DFT results

crystal; case; theory; remark; result
clean (010) face of orthorhombic NiSi (Pnma, shortest axis b); N atom (bonded to 2 Si and 2 Ni of the surface) of reacted NO (split into N (on Ni and Si) and O (on Si)), adsorbed at a surface density of 0.89 × 10¹⁴ per cm²; r²SCAN+rVV10; "the thin slab distorts; the surface is metastable, as it has a lower form; other products may be lower"; "shortest bond length N-Si (to the surface) 1.73 Å; longest bond length N-Si (to the surface) 1.76 Å; shortest bond length N-Ni (to the surface) 1.98 Å; longest bond length N-Ni (to the surface) 2.24 Å; height above the adsorbate-free surface's top heavy atom 0.5 Å"
Si3N4 (amorphous, 4.3 NH2 + 4.3 NH per nm²); "surface N atom (bonded to 3 Si, and to Hf of the adsorbate; 1.4 Å below the adsorbate-free surface's top heavy atom) beside reacted HfI4 (split into HfI3 (on N) and I (on Si)), adsorbed at a surface density of 0.86 × 10¹⁴ per cm²"; r²SCAN+rVV10; "one small patch, and a learned potential made the glass; the surface is metastable, as it has a lower form; other products may be lower"; "shortest bond length N-Si 1.76 Å; longest bond length N-Si 1.88 Å; bond length N-Hf (to the adsorbate) 2.47 Å"
pristine molybdenum (110) substrate; "N atom (in H6NSi3; bonded to 3 Si, and to Mo of the surface) of reacted trisilylamine (split into H7NSi3 (on Mo) and 2 × H (on Mo)), adsorbed at a surface density of 0.89 × 10¹⁴ per cm²"; r²SCAN+rVV10; other products may be lower; "shortest bond length N-Si 1.79 Å; longest bond length N-Si 1.81 Å; bond length N-Mo (to the surface) 2.29 Å; height above the adsorbate-free surface's top heavy atom 2.3 Å"